## α-cristobalite silica
r2SCAN results
E − E(P6522): -13.71 meV/atom